compound; symmetry; method; result
SrB4Se7; Pmn2_1; r2SCAN meta-GGA; "minimum B–Se interatomic distance 2.04 Å; minimum Sr–Se interatomic distance 3.26 Å"
HfZrAu2Ga2; P-6m2; r2SCAN meta-GGA; "minimum Au–Ga interatomic distance 2.56 Å; minimum Hf–Ga interatomic distance 2.87 Å; minimum Zr–Au interatomic distance 2.90 Å"
Ca2Mg5As3N2; I4/mmm; r2SCAN meta-GGA; "minimum Mg–N interatomic distance 2.08 Å; minimum Ca–N interatomic distance 2.50 Å; minimum Mg–As interatomic distance 2.90 Å"
ordered CaPd2As1.5P0.5; P-4m2; r2SCAN meta-GGA; "minimum Pd–As interatomic distance 2.45 Å; minimum Pd–P interatomic distance 2.46 Å; minimum Ca–As interatomic distance 3.27 Å"
ordered SrMgGe0.5Si0.5; P4mm; r2SCAN meta-GGA; "minimum Mg–Si interatomic distance 2.80 Å; minimum Mg–Ge interatomic distance 2.82 Å; minimum Sr–Ge interatomic distance 3.32 Å"
ordered ZnW0.5Mo0.5O3; P2_1/c; r2SCAN+U; "minimum W–O interatomic distance 1.93 Å; minimum Zn–O interatomic distance 1.97 Å; minimum Mo–O interatomic distance 2.10 Å"
Pd7Bi3; C2/m; r2SCAN meta-GGA; "minimum Pd–Bi interatomic distance 2.79 Å; nearest-neighbour spacing d(Pd–Pd) 2.88 Å"
NaInTeSe; Cc; r2SCAN+rVV10; "minimum In–Se interatomic distance 2.58 Å; minimum In–Te interatomic distance 2.79 Å; minimum Na–Se interatomic distance 2.91 Å"
As2Se2S; P-1; r2SCAN+rVV10; "minimum As–S interatomic distance 2.29 Å; minimum As–Se interatomic distance 2.39 Å"
V2Ni3Ru; Cmmm; r2SCAN meta-GGA; "minimum V–Ru interatomic distance 2.47 Å; nearest-neighbour spacing d(Ni–Ni) 2.48 Å"
Na2S·5H2O; Cmcm; r2SCAN+rVV10; "minimum O–H interatomic distance 0.98 Å; minimum H–S interatomic distance 2.27 Å; minimum Na–O interatomic distance 2.33 Å"
TlCu2F4; C2/c; r2SCAN meta-GGA; "minimum Cu–F interatomic distance 1.96 Å; minimum Tl–F interatomic distance 2.81 Å"
NaZnMoF6; P-31c; r2SCAN+U; "minimum Zn–F interatomic distance 2.04 Å; minimum Mo–F interatomic distance 2.07 Å; minimum Na–F interatomic distance 2.31 Å"
VCr2B2; P4/mbm; r2SCAN meta-GGA; "nearest-neighbour spacing d(B–B) 1.79 Å; minimum Cr–B interatomic distance 2.20 Å; minimum V–B interatomic distance 2.26 Å"
Pd2CuAl3; P-3m1; r2SCAN meta-GGA; "minimum Pd–Al interatomic distance 2.59 Å; minimum Cu–Al interatomic distance 2.61 Å"
BaBi4Cu3O12; Im-3; r2SCAN meta-GGA; "minimum Cu–O interatomic distance 1.94 Å; minimum Bi–O interatomic distance 2.25 Å; minimum Ba–O interatomic distance 2.94 Å"
La5Si2BO13; Pm; r2SCAN meta-GGA; "minimum B–O interatomic distance 1.48 Å; minimum Si–O interatomic distance 1.61 Å; minimum La–O interatomic distance 2.29 Å"
C16H6O10V2; I4_122; r2SCAN+rVV10; "minimum H–C interatomic distance 1.08 Å; minimum C–O interatomic distance 1.26 Å; nearest-neighbour spacing d(C–C) 1.39 Å; minimum V–O interatomic distance 1.79 Å"
PbCu2MnCl8; P-1; r2SCAN+U+rVV10; "minimum Cu–Cl interatomic distance 2.23 Å; minimum Mn–Cl interatomic distance 2.32 Å; minimum Pb–Cl interatomic distance 2.87 Å"
Ag4Au4Ga; I4/mmm; r2SCAN meta-GGA; "minimum Au–Ga interatomic distance 2.81 Å; nearest-neighbour spacing d(Ag–Ag) 2.83 Å"
La2Pd3PtGa4; P-4m2; r2SCAN meta-GGA; "minimum Pd–Ga interatomic distance 2.50 Å; minimum Pt–Ga interatomic distance 2.54 Å; minimum La–Pd interatomic distance 3.34 Å"
TlFeP3O9; P1; r2SCAN+U; "minimum P–O interatomic distance 1.48 Å; minimum Fe–O interatomic distance 2.10 Å; minimum Tl–O interatomic distance 2.83 Å"
Cr2(PO4)(P2O7); C2/c; r2SCAN+U; "minimum P–O interatomic distance 1.50 Å; minimum Cr–O interatomic distance 1.85 Å"
BaSnPoO6; P312; r2SCAN meta-GGA; "minimum Po–O interatomic distance 2.05 Å; minimum Sn–O interatomic distance 2.08 Å; minimum Ba–O interatomic distance 2.72 Å"
ScFeGeH; P4/nmm; r2SCAN meta-GGA; "minimum Sc–H interatomic distance 2.12 Å; minimum Fe–Ge interatomic distance 2.46 Å"
Ca2CuNSe; P4/mmm; r2SCAN meta-GGA; "minimum Cu–N interatomic distance 1.88 Å; minimum Ca–N interatomic distance 2.47 Å; minimum Ca–Se interatomic distance 3.10 Å"
NpPt5Si; P4/mmm; r2SCAN meta-GGA; "minimum Pt–Si interatomic distance 2.48 Å; minimum Np–Pt interatomic distance 2.87 Å"
KBiP4O12; P2_1/c; r2SCAN meta-GGA; "minimum P–O interatomic distance 1.49 Å; minimum Bi–O interatomic distance 2.35 Å; minimum K–O interatomic distance 2.72 Å"
Fr2NaScCl6; Fm-3m; r2SCAN+rVV10; "minimum Sc–Cl interatomic distance 2.49 Å; minimum Na–Cl interatomic distance 2.75 Å; minimum Fr–Cl interatomic distance 3.71 Å"
Hg2CdTeSe2; Cmc21; r2SCAN+rVV10; "minimum Cd–Se interatomic distance 2.64 Å; minimum Hg–Se interatomic distance 2.67 Å; minimum Hg–Te interatomic distance 2.81 Å"
C6H6N4O3Pb; P2_1/c; r2SCAN+rVV10; "minimum O–H interatomic distance 0.99 Å; minimum C–H interatomic distance 1.08 Å; nearest-neighbour spacing d(N–N) 1.18 Å; minimum C–O interatomic distance 1.26 Å; minimum C–N interatomic distance 1.34 Å; nearest-neighbour spacing d(C–C) 1.38 Å"
AcRuAsH; P4/nmm; r2SCAN meta-GGA; "minimum Ru–As interatomic distance 2.46 Å; minimum Ac–H interatomic distance 2.58 Å"